Simulation summary

## cubic Ag2Br6Se (Fm-3m, no. 225)
PBE results
electron band mass: 0.28 m0